{"formula": "zinc blende SiGe", "case": "Ge self-interstitial, alloy with ordered site occupancies, energetically preferred defect structure taken separately for each charge", "xc": "hybrid DFT (HSE06)", "remark": "the same atoms are lower as another defect; not checked against measurements", "relaxation volume in charge state 0 [Å^3]": 17.8, "(dE_f/dε_∥)_min over orientations, (001) biaxial strain, tension positive, q = 0 [meV/%]": -154, "upper bound over defect orientations of the formation energy change per unit tensile biaxial strain in the (001) plane, defect charge 0 [meV/%]": -107, "strain sensitivity of the defect formation energy under [110] uniaxial tensile stress, signed minimum over orientations (q = 0) [meV/%]": -123, "rate of change of the formation energy with uniaxial-stress tensile strain along [110], q = 0, highest value over orientations [meV/%]": -24}
{"formula": "diamond cubic Si", "sg": "No. 227", "case": "Sc interstitial, ground-state structure at each charge state q", "xc": "DFT (r2SCAN)", "relaxation volume of the defect with charge +2, electron chemical potential at the VBM [Å^3]": 16.2, "ΔV_rel (q = +2, EF = EC) [Å^3]": 10.6, "strain derivative of the defect formation energy, dE_f/dε, for biaxial tension in the (001) plane, q = +2, EF at the VBM [meV/%]": -124, "strain derivative of the defect formation energy for uniaxial stress along [110] (tensile strain positive), charge state +2, EF at the VBM, minimum over defect orientations [meV/%]": -60, "formation energy change per unit tensile strain under [110] uniaxial stress, highest value over orientations, q = +2, EF at the valence band maximum [meV/%]": -57}